Calculated properties

Crystal; Space group; Theory; Remark; Mixing enthalpy with respect to I-42m AgHg2InSe4 and I-42m AgHg2InTe4 [meV per atom]
monoclinic InHg2AgTe3Se; Cm; DFT-LDA; doubtful: it includes the strain energy of another functional's geometry; 5.609